DFT results

| compound | space group | system | method | remark | result |
|---|---|---|---|---|---|
| Si | Fd-3m | interstitial Mg at the Lomer edge dislocation, Burgers vector 1/2⟨110⟩, line along ⟨110⟩, glide plane (001), core structure: 5/7 ring, one defect per 15.4 Å of line | HSE06 on r2SCAN geometries | the same calculation in r2SCAN missed its lab check; the crystal between the cell's cores is strongly sheared | defect–dislocation binding energy at EF = EV + 0.23 eV, positive for attraction 0.78 eV; defect–dislocation binding energy at EF = EV + 0.93 eV, positive for attraction 1.51 eV |
| silicon carbide | P63mc | Ga_Si at a 30° Si-core Shockley partial on the (0001) basal plane, 4H polytype, Burgers vector 1/3⟨1-100⟩, line along ⟨11-20⟩, glide plane (0001), core structure: glide set, with its core atoms paired along the line, one defect per 12.3 Å of line | HSE06 on r2SCAN geometries | the same calculation in r2SCAN missed its lab check in Si | defect–dislocation binding energy at EF = EV + 0.72 eV, positive for attraction 1.85 eV; defect–dislocation binding energy at EF = EV + 2.96 eV, positive for attraction 0.32 eV |